Computed values

Ce$_{2}$CoSe$_{4}$ (space group P2$_{1}$) | HSE | computed band-gap energy 2.17 eV
B$_{17}$C$_{5}$ (space group C2) | HSE | computed band-gap energy 3.78 eV
Mg$_{3}$SiO$_{4}$F$_{2}$ norbergite | HSE | computed band-gap energy 7.19 eV
Al2TiTe5 (space group P21/m) | r²SCAN+rVV10 | computed band-gap energy 0.00 eV
BiPd$_{2}$ZrS$_{6}$ (space group Pm) | r²SCAN+rVV10 | computed band-gap energy 0.50 eV
Li6Ba6In6NHOF36 (space group P1), start: r²SCAN | GW (G0W0 from r²SCAN) | computed band-gap energy 5.95 eV
KCuS (space group I4/mmm) | HSE | computed band-gap energy 2.74 eV
Ca$_{3}$MgSe$_{4}$ (space group Pm$\bar{3}$m) | HSE | computed band-gap energy 2.04 eV